{"compound": "Mg₅Sc₄ intermetallic", "space_group": "#139", "system": "neutral vacant Mg site (next to 8 Mg and 4 Sc), 27-atom supercell, Sc-rich conditions", "method": "HSE06 hybrid DFT", "remark": "doubtful: it includes the strain energy of another functional's geometry", "E_form [eV]": 0.86}
{"compound": "Fe8Pt3Ni", "space_group": "Pmmm", "system": "neutral Pt vacancy (next to 10 Fe and 2 Ni), 48-atom cell, from the pure elements", "method": "SevenNet-l3i5 (machine-learned potential)", "E_form [eV]": 2.22}
{"compound": "AgCu2SbTe4", "space_group": "I-42m", "system": "neutral Sb vacancy, 40-atom cell, from the pure elements", "method": "DFT (PBEsol)", "E_form [eV]": 1.44}
{"compound": "scandium bismuth sulfide ScBiS₂", "space_group": "#1", "system": "neutral vacant S site (site 2 of 4), 32-atom host supercell, chemical potentials taken from the elemental phases", "method": "r2SCAN+SOC", "remark": "doubtful: it includes the strain energy of another functional's geometry", "E_form [eV]": 2.06}
{"compound": "Mo₂STe₃", "space_group": "#156", "system": "neutral vacant Te site (site 4 of 6), 36-atom host supercell, chemical potentials taken from the elemental phases", "method": "TM", "remark": "doubtful: it includes the strain energy of another functional's geometry", "E_form [eV]": 2.79}
{"compound": "RbAuZnS2", "space_group": "Cmme", "system": "neutral Zn-on-Au antisite, 30-atom cell, from the pure elements", "method": "DFT (PBEsol)", "E_form [eV]": 0.96}
{"compound": "In₆P₃As₂Sb", "space_group": "#6", "system": "neutral vacant P site (site 3 of 3), 24-atom host supercell, chemical potentials taken from the elemental phases", "method": "SevenNet-0 (machine-learned potential)", "E_form [eV]": 1.64}
{"compound": "Al₅GaPAs₅", "space_group": "#146", "system": "neutral vacant As site (site 1 of 3), 24-atom host supercell, chemical potentials taken from the elemental phases", "method": "MACE-MPA-0+D3(BJ) (machine-learned potential)", "E_form [eV]": 3.60}
{"compound": "Ga₂TeSe", "space_group": "#156", "system": "neutral vacant Se site (site 3 of 3), 36-atom host supercell, chemical potentials taken from the elemental phases", "method": "rev-vdW-DF2", "E_form [eV]": 3.06}
{"compound": "cadmium zinc telluride Cd₂Zn₅Te₇", "space_group": "#160", "system": "neutral vacant Te site (site 2 of 7), 42-atom host supercell, chemical potentials taken from the elemental phases", "method": "HSE06 hybrid DFT", "remark": "doubtful: it includes the strain energy of another functional's geometry", "E_form [eV]": 3.28}
{"compound": "lithium nickel copper oxide Li₂NiCuO₄", "space_group": "#10", "system": "neutral vacant O site (3-fold site), 32-atom host supercell, chemical potentials taken from the elemental phases", "method": "r2SCAN meta-GGA", "E_form [eV]": 2.13}
{"compound": "Zn₆S₅Se", "space_group": "#157", "system": "neutral vacant Zn site (site 2 of 3), 36-atom host supercell, chemical potentials taken from the elemental phases", "method": "r2SCAN meta-GGA", "E_form [eV]": 4.33}
{"compound": "Zn₆SeTe₅", "space_group": "#6", "system": "neutral vacant Zn site (site 2 of 6), 24-atom host supercell, chemical potentials taken from the elemental phases", "method": "HSE06 hybrid DFT", "remark": "doubtful: it includes the strain energy of another functional's geometry", "E_form [eV]": 3.31}
{"compound": "cesium manganese iodide Cs₃MnI₅", "space_group": "#140", "system": "neutral vacant Cs site (11-fold site), 36-atom host supercell, chemical potentials taken from the elemental phases", "method": "r2SCAN+rVV10", "remark": "doubtful: it includes the strain energy of another functional's geometry", "E_form [eV]": 4.66}
{"compound": "Cs4TlBi3", "space_group": "Pmm2", "system": "neutral F interstitial, 32-atom cell, from the pure elements", "method": "HSE06 hybrid DFT", "remark": "doubtful: it includes the strain energy of another functional's geometry", "E_form [eV]": -4.31}
{"compound": "YZrMo₄ intermetallic", "space_group": "#216", "system": "neutral vacant Mo site, 24-atom host supercell, chemical potentials taken from the elemental phases", "method": "rMS-RPBEl", "E_form [eV]": 3.18}
{"compound": "TaNb₇ intermetallic", "space_group": "#139", "system": "neutral vacant Ta site, 32-atom supercell, Ta-rich conditions", "method": "r2SCAN+rVV10+SOC", "E_form [eV]": 3.09}
{"compound": "ScIrAu2", "space_group": "P4/mmm", "system": "neutral Sc vacancy, 32-atom cell, from the pure elements", "method": "r2SCAN meta-GGA", "E_form [eV]": 4.26}
{"compound": "Ni6In2SnSb", "space_group": "P-6m2", "system": "neutral Sb-on-In antisite, 30-atom cell, from the pure elements", "method": "r2SCAN meta-GGA", "E_form [eV]": -0.51}
{"compound": "Tl₂CO₃ (thallium(I) carbonate)", "space_group": "#12", "system": "neutral native O interstitial, 36-atom host supercell, chemical potentials taken from the elemental phases", "method": "DFT (PBEsol)", "E_form [eV]": 0.21}
{"compound": "CdMgSTe", "space_group": "#25", "system": "neutral S-on-Te antisite defect, 32-atom host supercell, chemical potentials taken from the elemental phases", "method": "HSE06 hybrid DFT", "E_form [eV]": -0.72}
{"compound": "Ti5V3C4", "space_group": "Cm", "system": "neutral C vacancy (site 3 of 4), 36-atom cell, from the pure elements", "method": "DFT (PBEsol)", "E_form [eV]": 2.62}
{"compound": "MgPtPdAg intermetallic", "space_group": "#47", "system": "neutral Mg-on-Pt antisite defect, 32-atom host supercell, chemical potentials taken from the elemental phases", "method": "MACE-MPA-0 (machine-learned potential)", "E_form [eV]": -0.03}
{"compound": "MgSb₄Te₇", "space_group": "#164", "system": "neutral vacant Mg site, 48-atom host supercell, chemical potentials taken from the elemental phases", "method": "DFT-LDA", "remark": "doubtful: it includes the strain energy of another functional's geometry", "E_form [eV]": 2.23}
{"compound": "palladium silver germanide Pd₁₂Ag₃Ge", "space_group": "#123", "system": "neutral Ge-on-Ag antisite defect (site 2 of 2), 32-atom host supercell, chemical potentials taken from the elemental phases", "method": "DFT (PBEsol)", "E_form [eV]": -1.92}
{"compound": "strontium scandium ruthenium oxide Sr₂ScRuO₆", "space_group": "#12", "system": "neutral native O interstitial, 30-atom host supercell, chemical potentials taken from the elemental phases", "method": "MACE-MPA-0 (machine-learned potential)", "remark": "not the ground state", "E_form [eV]": 1.06}
{"compound": "FePd₂Ni₅ intermetallic", "space_group": "#55", "system": "neutral Fe-on-Ni antisite defect (site 3 of 3), 32-atom host supercell, chemical potentials taken from the elemental phases", "method": "HSE06 hybrid DFT", "remark": "doubtful: it includes the strain energy of another functional's geometry", "E_form [eV]": -0.32}
{"compound": "ScIr₂In intermetallic", "space_group": "#123", "system": "neutral vacant Ir site, 32-atom host supercell, chemical potentials taken from the elemental phases", "method": "DFT (PBEsol)", "E_form [eV]": 1.35}
{"compound": "Ca2LaAgF8", "space_group": "I4/mmm", "system": "neutral Ag-on-Ca antisite, 24-atom cell, from the pure elements", "method": "PET-OMat-S (machine-learned potential)", "E_form [eV]": 8.54}
{"compound": "potassium silver cadmium sulfide KAgCdS₂", "space_group": "#13", "system": "neutral vacant Cd site, 30-atom host supercell, chemical potentials taken from the elemental phases", "method": "PET-OMat-S (machine-learned potential)", "E_form [eV]": 2.47}
{"compound": "MnFe₅Pd₂ intermetallic", "space_group": "#47", "system": "neutral vacant Fe site (next to 10 Fe and 4 Pd), 32-atom host supercell, chemical potentials taken from the elemental phases", "method": "MACE-MPA-0 (machine-learned potential)", "E_form [eV]": 1.27}
{"compound": "cesium titanium antimonide Cs₂TiSb₂", "space_group": "#72", "system": "neutral vacant Sb site, 30-atom host supercell, chemical potentials taken from the elemental phases", "method": "HSE06 hybrid DFT", "remark": "doubtful: it includes the strain energy of another functional's geometry", "E_form [eV]": 2.28}